trigonal Zn2SeTe (P3m1, no. 156)
functional: PET-OMat-S (machine-learned potential)
lowest optical phonon at the zone centre (negative if imaginary): 43.24 cm⁻¹

Se (C2/m), at 2 GPa
functional: r2SCAN
longest distance from Se to its first shell of neighbours: 3.074 Å
change in volume: -3.351 %

rhombohedral NbS2 (R-3m, no. 166)
functional: r2SCAN+rVV10
lowest optical phonon at the zone centre (negative if imaginary): 218.4 cm⁻¹

Ge5Si3 (Cm), +1% biaxial strain in the (001) plane
functional: PET-MAD-S 1.6 (machine-learned potential)
energy relative to the unstrained cell: 2.138 meV/atom
mean in-plane stress, positive in tension: 1.485 GPa